compound & space group & case & functional & density of electronic states g(E) within roughly 0.4 eV on either side of the Fermi level [states/eV per atom] \\
\hline
In2Pt3 & P6_3/mmc & point defect Si_In (site 3 of 3), substitution level 1/16 & vdW-DF3-opt2 & 0.232 \\